a-InGaZnO (In:Ga:Zn = 3:1:1), O atom (bonded to 2 In and 1 Zn; 3.44 Å from the defect) at an O vacancy (charge +2; the missing O was bonded to 2 In and 1 Ga; nearest metals Ga at 1.8 Å, In at 2.0 Å, In at 2.5 Å, In at 3.4 Å and Zn at 3.5 Å)
functional: HSE06 on r2SCAN geometries
remark: such values missed their lab check; a learned potential made the glass; includes a lasting rearrangement of the glass; the sign means little, as η is near 1
C_Q (e²qQ/h) of ¹⁷O: -4.95 MHz

amorphous In-Zn oxide (In:Zn = 1:1), O atom (bonded to 4 In at 2.09 to 2.31 Å), defect-free, quenched sample 5
functional: LAK on r2SCAN geometries
remark: such values missed their lab check; a learned potential made the glass
C_Q (e²qQ/h) of ¹⁷O: -3.17 MHz

a-InGaZnO (In:Ga:Zn = 2:1:3), O atom (bonded to 3 In and 1 Ga at 1.92 to 2.31 Å), defect-free, quenched sample 7
functional: r2SCAN with semicore states
remark: such values missed their lab check; a learned potential made the glass
C_Q (e²qQ/h) of ¹⁷O: 2.38 MHz

amorphous In-Ga oxide (In:Ga = 3:1), O atom (bonded to 2 In and 1 Ga; 3.26 Å from the defect) at interstitial H (charge +1; as a hydroxyl; nearest metals In at 2.5 Å, In at 2.7 Å, In at 2.9 Å, In at 3.2 Å and In at 3.3 Å)
functional: HSE06 on r2SCAN geometries
remark: such values missed their lab check; a learned potential made the glass
C_Q (e²qQ/h) of ¹⁷O: 4.68 MHz

amorphous In2O3, O atom (bonded to 4 In; to 3 In without the defect; 2.75 Å from the defect) at an O vacancy holding two H (charge 0; as two H on metals; the missing O was bonded to 4 In; nearest metals In at 2.0 Å, In at 2.2 Å, In at 2.3 Å, In at 2.4 Å and In at 3.3 Å)
functional: r2SCAN
remark: such values missed their lab check; a learned potential made the glass
C_Q (e²qQ/h) of ¹⁷O: 3.39 MHz
asymmetry parameter η of the electric field gradient tensor: 0.11

amorphous Ga-Zn-O with Ga:Zn = 2:1, O atom (bonded to 2 Ga and 1 Zn; 3.35 Å from the defect) at an O vacancy (charge +2; the missing O was bonded to 2 Ga and 1 Zn; nearest metals Zn at 1.9 Å, Ga at 2.5 Å, Ga at 2.8 Å, Ga at 2.8 Å and Ga at 3.2 Å)
functional: HSE06 on r2SCAN geometries
remark: such values missed their lab check; a learned potential made the glass
C_Q (e²qQ/h) of ¹⁷O: 5.07 MHz

a-InGaZnO (In:Ga:Zn = 4:1:1), O atom (bonded to 2 In, 1 Ga and 1 Zn; 3.18 Å from the defect) at interstitial H (charge -1; as a hydroxyl; nearest metals In at 2.6 Å, In at 2.6 Å, In at 2.7 Å, Ga at 3.1 Å and In at 3.1 Å)
functional: HSE06 on r2SCAN geometries
remark: such values missed their lab check; a learned potential made the glass; metals trap two of the electrons, and in HSE06 such forms are almost never as stable as charge +1; includes a lasting rearrangement of the glass; the sign means little, as η is near 1
C_Q (e²qQ/h) of ¹⁷O: 2.28 MHz

amorphous Ga-Zn-O with Ga:Zn = 1:2, O atom (of a hydroxyl; neighbours Zn at 2.05 Å (which has 4 O), Ga at 2.19 Å (5 O), Zn at 2.19 Å (5 O); H at 0.968 Å; 0.97 Å from the defect) at interstitial H (charge -1; as a hydroxyl; nearest metals Zn at 2.5 Å, Zn at 2.6 Å, Ga at 2.7 Å, Zn at 2.7 Å and Ga at 2.7 Å)
functional: r2SCAN
remark: such values missed their lab check; a learned potential made the glass; metals trap two of the electrons, and in HSE06 such forms are almost never as stable as charge +1; includes a lasting rearrangement of the glass
C_Q (e²qQ/h) of ¹⁷O: -6.72 MHz
asymmetry parameter η of the electric field gradient tensor: 0.31

amorphous In-Ga-O with In:Ga = 2:1, O atom (bonded to 2 In and 1 Ga; to 3 In and 1 Ga without the defect; 3.94 Å from the defect) at interstitial H (charge -1; as a hydroxyl; nearest metals Ga at 2.5 Å, In at 2.7 Å, In at 2.8 Å, In at 3.0 Å and In at 3.1 Å)
functional: HSE06 on r2SCAN geometries
remark: such values missed their lab check; a learned potential made the glass; it may ionize in a larger cell; metals trap two of the electrons, and in HSE06 such forms are almost never as stable as charge +1; includes a lasting rearrangement of the glass
C_Q (e²qQ/h) of ¹⁷O: 5.23 MHz

a-InGaZnO (In:Ga:Zn = 1:2:1), O atom (bonded to 2 Ga and 1 Zn; 3.50 Å from the defect) at an O vacancy (charge 0; the missing O was bonded to 1 In, 1 Ga and 1 Zn; nearest metals Ga at 1.7 Å, Zn at 1.7 Å, In at 2.9 Å, Ga at 3.1 Å and Ga at 3.2 Å)
functional: LAK on r2SCAN geometries
remark: such values missed their lab check; a learned potential made the glass; includes a lasting rearrangement of the glass
C_Q (e²qQ/h) of ¹⁷O: 4.33 MHz

amorphous In-Ga-Zn oxide (In:Ga:Zn = 3:2:1), O atom (bonded to 1 In and 2 Ga; to 3 In and 1 Ga without the defect; 3.45 Å from the defect) at an O vacancy holding two H (charge 0; as two H on metals; the missing O was bonded to 2 In and 2 Ga; nearest metals Ga at 1.6 Å, Ga at 1.9 Å, In at 2.9 Å, In at 3.4 Å and In at 3.5 Å)
functional: HSE06 on r2SCAN geometries
remark: such values missed their lab check; a learned potential made the glass; includes a lasting rearrangement of the glass
C_Q (e²qQ/h) of ¹⁷O: 4.42 MHz

amorphous In-Zn-O with In:Zn = 5:1, O atom (neighbours Zn at 1.88 Å (which has 4 O), In at 2.02 Å (5 O), In at 2.08 Å (6 O); 3.49 Å from the defect) at an O vacancy (charge +2; the missing O was bonded to 4 In; nearest metals In at 2.3 Å, In at 2.7 Å, In at 2.7 Å, In at 2.9 Å and In at 3.5 Å)
functional: LAK on r2SCAN geometries
remark: such values missed their lab check; a learned potential made the glass; includes a lasting rearrangement of the glass
C_Q (e²qQ/h) of ¹⁷O: 5.70 MHz
asymmetry parameter η of the electric field gradient tensor: 0.10

a-InGaZnO (In:Ga:Zn = 1:4:1), O atom (bonded to 3 Ga; 2.59 Å from the defect) at interstitial H (charge -1; as a hydroxyl; nearest metals Ga at 2.4 Å, In at 2.7 Å, Ga at 3.0 Å, Ga at 3.3 Å and Ga at 3.4 Å)
functional: HSE06 on r2SCAN geometries
remark: such values missed their lab check; a learned potential made the glass; metals trap two of the electrons, and in HSE06 such forms are almost never as stable as charge +1; includes a lasting rearrangement of the glass
C_Q (e²qQ/h) of ¹⁷O: 6.34 MHz

a-InGaZnO (In:Ga:Zn = 3:1:2), O atom (bonded to 2 In and 2 Zn; 2.91 Å from the defect) at an O vacancy holding one H (charge -1; as H on metal; the missing O was bonded to 1 In and 2 Zn; nearest metals Zn at 1.8 Å, Zn at 2.0 Å, In at 2.1 Å, In at 3.3 Å and Ga at 3.4 Å)
functional: r2SCAN
remark: such values missed their lab check; a learned potential made the glass; it may ionize in a larger cell; metals trap two of the electrons, and in HSE06 such forms are almost never as stable as charge +1
C_Q (e²qQ/h) of ¹⁷O: 2.69 MHz
asymmetry parameter η of the electric field gradient tensor: 0.51

a-InGaZnO (In:Ga:Zn = 2:1:2), O atom (bonded to 2 In, 1 Ga and 1 Zn; 3.40 Å from the defect) at interstitial H (charge -1; as a hydroxyl; nearest metals In at 2.6 Å, Zn at 2.6 Å, Zn at 2.6 Å, In at 2.7 Å and In at 2.8 Å)
functional: HSE06 on r2SCAN geometries
remark: such values missed their lab check; a learned potential made the glass; it may ionize in a larger cell; metals trap two of the electrons, and in HSE06 such forms are almost never as stable as charge +1
C_Q (e²qQ/h) of ¹⁷O: 1.61 MHz

amorphous Ga2O3, O atom (neighbours Ga at 1.92 Å (which has 4 O), Ga at 2.00 Å (4 O), Ga at 2.01 Å (5 O), Ga at 2.34 Å (5 O); 2.07 Å from the defect) at an O vacancy (charge +2; the missing O was bonded to 3 Ga; nearest metals Ga at 1.7 Å, Ga at 2.1 Å, Ga at 2.8 Å, Ga at 3.1 Å and Ga at 3.6 Å)
functional: HSE06 on r2SCAN geometries
remark: such values missed their lab check; a learned potential made the glass; includes a lasting rearrangement of the glass
C_Q (e²qQ/h) of ¹⁷O: -4.28 MHz
asymmetry parameter η of the electric field gradient tensor: 0.83